Formula & Space group & Case & measured & Method & Remark & Result \\
\hline
reidite (zirconium silicate) & I4$_{1}$/a & - & a = 4.73, c = 10.48 Å (scheelite type), density 5.16 g/cm³ (reidite, scheelite type) & DFT-HSE06 & - & unit-cell parameter a 4.728 angstrom; c-axis lattice parameter 10.49 angstrom; crystal density 5.191 g/cm^3; ⟨d$_{NN}$⟩ 1.730 angstrom; shortest Si nearest-neighbour distance 1.648 angstrom; longest Si bond length in the first coordination shell 1.648 angstrom \\
Y2CuAl & P4/mmm & - & - & DFT-HSE06 & - & bulk modulus 66 GPa \\
RhSn2 & I4/mcm & +3% biaxial strain in the (110) plane & - & DFT-PBEsol & - & density of states within about 0.2 eV of the Fermi energy 0.429 states/eV per atom; E(ε) − E(0) 21.40 meV/atom; ⟨σ$_{∥}$⟩ (tension positive) 5.631 GPa \\
NaLi$_{3}$B$_{2}$F$_{10}$ & C2/m & +0.5% biaxial strain in the (001) plane & - & G0W0+BSE & - & E$_{b}$ (lowest direct exciton) 2.243 eV; energy of the first bright exciton 10.38 eV; index of refraction n at a wavelength of 589 nm accounting for electron-hole attraction 1.317 \\
NbTiMo2 & Imm2 & - & - & DFT-PBEsol & - & resistivity ρ at 300 K 12 micro-ohm cm \\
Ba4Y3LuO10 & Cm & -3% biaxial strain in the (010) plane, other dimensions held & - & DSH+SOC & - & calculated minimum vertical band gap 5.537 eV \\
SrYCd$_{4}$ & I$\bar{4}$m2 & - & - & DFT-HSE06 & - & density of states within about 0.2 eV of the Fermi energy 0.638 states/eV per atom; elastic stiffness c11 34.59 GPa; elastic stiffness c12 50.06 GPa; elastic stiffness c13 31.96 GPa; elastic stiffness c33 79.99 GPa; elastic stiffness c44 5.47 GPa \\
HfAu$_{5}$Al$_{4}$ & P4/mmm & - & - & optB88-vdW & doubtful: it includes the strain energy of another functional's geometry & heat of formation -0.3 eV/atom \\